First-principles data

Sr₂TiNbO₆ (I4/m), under uniaxial strain of +3% in the [110] direction by AM05 => density of states within about 0.2 eV of the Fermi level 0.214 states/eV per atom